With GGA-PBEsol, we obtain for Sc<sub>4</sub>N<sub>2</sub>Te<sub>3</sub> (space group Pnma) (uniaxial strain ∥ [100]: +1.5%) an E(ε) − E(0) of 1.224 meV atom⁻¹ and an applied uniaxial stress (σ > 0 for tension) of 1.196 GPa. With SevenNet-l3i5 (machine-learned potential), we obtain for Mg<sub>4</sub>ZnS<sub>5</sub> (space group R3m) (uniaxial strain ∥ [11-20]: +0.75%) an E(ε) − E(0) of 0.235 meV atom⁻¹ and an applied uniaxial stress (σ > 0 for tension) of 0.442 GPa. Calculations on Nb<sub>3</sub>VO<sub>8</sub> (space group Pmmm) (uniaxial strain ∥ [100]: -2.4%, transverse dimensions constant) with GGA-PBEsol (remark: doubtful) yield an E(ε) − E(0) of 7.025 meV atom⁻¹ and an applied uniaxial stress (σ > 0 for tension) of -8.340 GPa. Calculations on In3Ga2BSb6 (space group P3m1) (-2% biaxial strain in the (11-20) plane) with r²SCAN yield an E(ε) − E(0) of 7.749 meV atom⁻¹ and an average in-plane normal stress (+ tensile, − compressive) of -2.114 GPa. With r²SCAN, we obtain for Ba<sub>2</sub>ZnSeO<sub>6</sub> (space group Fm-3m) (uniaxial strain ∥ [001]: +2.4%) an E(ε) − E(0) of 1.250 meV atom⁻¹. Calculations on Pt4Ag3Sn (space group I4/mmm) (+2.4% biaxial strain in the (110) plane, other dimensions held) with GGA-PBEsol yield an E(ε) − E(0) of 22.14 meV atom⁻¹ and an average in-plane normal stress (+ tensile, − compressive) of 8.582 GPa. Calculations on AlGa4NP4 (space group R3m) (-4.5% biaxial strain in the (0001) plane, other dimensions held) with LDA yield an E(ε) − E(0) of 58.56 meV atom⁻¹ and an average in-plane normal stress (+ tensile, − compressive) of -12.78 GPa. With LDA, we obtain for COS (space group R3m) (+1% biaxial strain in the (10-10) plane) an E(ε) − E(0) of 0.124 meV atom⁻¹ and an average in-plane normal stress (+ tensile, − compressive) of 0.310 GPa. With LDA, we obtain for Sc<sub>2</sub>Se<sub>2</sub>Te (space group Immm) ((001) in-plane biaxial strain of -1%) an E(ε) − E(0) of 2.225 meV atom⁻¹ and an average in-plane normal stress (+ tensile, − compressive) of -1.391 GPa. Calculations on Mg<sub>3</sub>Nb<sub>2</sub>O<sub>8</sub> (space group C2/m) (uniaxial strain ∥ [100]: -3%) with MACE-MPA-0+D3(BJ) (machine-learned potential) yield an E(ε) − E(0) of 4.803 meV atom⁻¹ and an applied uniaxial stress (σ > 0 for tension) of -4.104 GPa. With r2SCAN+D4, we obtain for Al<sub>4</sub>CO<sub>4</sub> (space group Cmc2<sub>1</sub>) (uniaxial strain ∥ [001]: +0.5%) an E(ε) − E(0) of 0.133 meV atom⁻¹ and an applied uniaxial stress (σ > 0 for tension) of 0.861 GPa. With PET-OMat-S (machine-learned potential), we obtain for CaPt<sub>2</sub>Au<sub>4</sub> (space group I4/mmm) (uniaxial strain ∥ [110]: +2.4%, transverse dimensions constant) an E(ε) − E(0) of 6.574 meV atom⁻¹ and an applied uniaxial stress (σ > 0 for tension) of 4.430 GPa. Calculations on ScGaAl<sub>2</sub>O<sub>6</sub> (space group P-3m1) (uniaxial strain ∥ [0001]: -1.5%) with GGA-PBEsol yield an E(ε) − E(0) of 2.049 meV atom⁻¹ and an applied uniaxial stress (σ > 0 for tension) of -4.120 GPa. Calculations on La<sub>2</sub>AgAs<sub>2</sub>O (space group C2/m) (uniaxial strain ∥ [001]: -0.8%) with r²SCAN yield an E(ε) − E(0) of 0.143 meV atom⁻¹ and an applied uniaxial stress (σ > 0 for tension) of -0.262 GPa. With EAM (force field), we obtain for Fe<sub>2</sub>Ni<sub>3</sub>Cu (space group P4/mmm) (ε<sub>biax</sub> = +1.5% in the (110) plane, all other strains zero) an E(ε) − E(0) of 4.503 meV atom⁻¹ and an average in-plane normal stress (+ tensile, − compressive) of 4.108 GPa. Calculations on D022 VPt<sub>3</sub> (uniaxial strain ∥ [001]: -1%) with MEAM (force field) yield an E(ε) − E(0) of 1.504 meV atom⁻¹ and an applied uniaxial stress (σ > 0 for tension) of -3.477 GPa.